DFT results

ScLuAl2O6 (space group P21/c), at 12 GPa by LDA -> calculated band gap 2.91 eV
NaSn2AsBr2 (space group P-6m2) by GGA-PBEsol -> N(E) within ~0.2 eV of EF 0.130 states/eV per atom, Hill shear modulus 13.58 GPa, Hill Young's modulus EH 35.81 GPa, elastic modulus C11 43.68 GPa, elastic modulus C12 21.30 GPa, elastic modulus C13 25.41 GPa
V4CN3 (space group Cmmm) by GGA-PBE -> N(E) within ~0.2 eV of EF 0.769 states/eV per atom, Hill shear modulus 163.8 GPa, Hill Young's modulus EH 416.6 GPa, ν (Hill average) 0.272, longitudinal sound speed in the polycrystalline material 9.286 km/s, polycrystalline transverse sound velocity 5.198 km/s
Mg4HfSiO8 (space group C2/m), at 12 GPa by r²SCAN -> distance from silicon to the furthest atom in its first coordination sphere 1.851 Å, volume strain εV -6.248 %
TiCo2Ni (space group P4/mmm) by GGA-PBEsol -> density 8.360 g/cc, average nearest-neighbor distance ⟨dNN⟩ 2.506 Å, lattice constant a 3.550 Å, unit cell dimension c 3.537 Å, ⟨dNN⟩ (Ti site, 12-fold coordination) 2.507 Å
ZnPb3 (space group I4/mmm) by GGA-PBEsol -> N(E) within ~0.2 eV of EF 0.544 states/eV per atom, mean carrier speed at the Fermi energy 9.306 10⁵ m/s
Li3CrFe2O6 (space group C2/m) by PBE+U -> volume per atom 9.3 A^3/atom
rhenium ditelluride (space group P-3m1) by rev-vdW-DF2 -> density 9.654 g/cc, average nearest-neighbor distance ⟨dNN⟩ 2.712 Å, lattice constant a 3.769 Å, unit cell dimension c 6.171 Å, shortest Re nearest-neighbor distance 2.712 Å [lab value: ReTe2 (orthorhombic, Pbca): density = 9.712 g/cm³ (X-ray density)]
WReS4 (space group P2_1/m), at 6 GPa by PBE+D3(BJ) -> N(E) within ~0.4 eV of EF 0.279 states/eV per atom
IrCoNiSi6 (space group P3m1) by vdW-DF (remark: doubtful: it includes the strain energy of another functional's geometry) -> formation energy from the elements -0.21 eV atom⁻¹
Sr2HfPbO6 (space group Fm-3m) by GGA-PBEsol -> softest optical mode frequency at q = 0 (negative if unstable) -186.2 cm-1, orientationally averaged electronic relative permittivity εr,∞ 4.726
Sn2CSi5 (space group P-42m) by r²SCAN -> volume per atom 20.2 A^3/atom
YIn2Ga9N12 (space group P1), -1.5% biaxial strain parallel to (010) by r2SCAN+rVV10 -> calculated Eg (direct) 1.558 eV
scandium aluminate (space group R32), +0.75% biaxial strain parallel to (10-10) by LDA -> E_strained − E_unstrained 1.311 meV/atom, mean in-plane normal stress in the tension-positive convention 2.839 GPa
WReS2Te2 (space group P3m1) by rev-vdW-DF2 -> N(E) within ~0.2 eV of EF 0.490 states/eV per atom
YNbSi4 (space group I4/mmm) by GGA-PBE -> volume per atom 18.9 A^3/atom